Simulation summary

crystal & symmetry & case & method & remark & result \\
\hline
BiO$_{3}$Ti & R$\bar{3}$c, #167 & - & r2SCAN & without LO-TO splitting & highest optical phonon frequency at Γ 630 cm^-1 \\
Al$_{4}$LaY & F$\bar{4}$3m, #216 & on the lattice of YScAl4 & PBEsol & - & mean NN distance 2.869 Å; average La-site bond length (16 nearest neighbors) 3.217 Å \\
RhPtCu4 & P4/mmm & - & HSE06 & - & average volume per atom 12.8 Å^3/atom \\
Nb$_{11}$Os & Immm, #71 & at 12 GPa & MACE-MPA-0 (machine-learned potential) & - & average volume per atom 16.9 Å^3/atom \\
Ga$_{2}$In$_{3}$MgO$_{8}$ & Imm2, #44 & - & PBEsol & - & N(E) within ~0.4 eV of E$_{F}$ 0.091 states/eV per atom; G$_{H}$ 53.96 GPa; Young's modulus (Voigt–Reuss–Hill average) 144.3 GPa; highest Gamma-point phonon wavenumber of the calculated cell 574.5 cm^-1; mixing enthalpy with respect to F$\bar{4}$3m MgGa$_{5}$O$_{8}$ and F$\bar{4}$3m MgIn$_{5}$O$_{8}$ 15.19 meV per atom; ν$_{H}$ 0.337 \\
SnGe5S2Te4 & Cm & - & TASK & - & theoretical band gap E$_{g}$ 0.80 eV \\
Cl$_{4}$Rb$_{3}$Tl & I4/mmm, #139 & -1.5% biaxial strain in the (100) plane & r²SCAN+SOC & - & strain energy E$_{s}$ 2.490 meV per atom; average in-plane stress (tensile positive) -0.789 GPa \\
Cd$_{3}$LaLuSc & I4/mmm, #139 & - & r2SCAN & - & average volume per atom 25.2 Å^3/atom \\